DFT results

formula & method & remark & base-10 logarithm of the per-site reverse rate constant in s⁻¹ at 300 °C and unit coverages \\
\hline
Mo(CH$_{3}$)I$_{3}$* → MoI$_{3}$* + CH$_{3}$* on Mo(110) & harmonic transition-state theory on RPBE//rev-vdW-DF2 & a bond is so stretched that an adsorbate may be little more than its pieces; DFT didn't follow the whole path; the saddle is mainly another motion than the bond's breaking; further bonds break past the saddle & 2.9 \\